Calculated properties

Within DFT-r2SCAN, α-In2Se3-type Ga2SeTe2 QL, atomic order Se-Ga-Te-Ga-Te (bottom first) (relaxed from a polar seed structure with metal-anion tetrahedra below and octahedra above) (remark: not checked against measurements; rough, as the gap is nearly or fully closed; the polar form is unstable; another form is lower than the polar one) is found to have a thickness d (outermost atomic plane to outermost atomic plane) of 6.75 angstrom, a height of the middle anion above the metals' mean of 0.409 angstrom, a perpendicular 2D polarization P_⊥ (positive from bottom to top) of -4.95 pC/m and an electrostatic potential step ΔV (upper minus lower vacuum) of -0.559 V.